HSE gives HfNb2Cr2N5 (Imm2) a calculated band gap of 0.00 eV.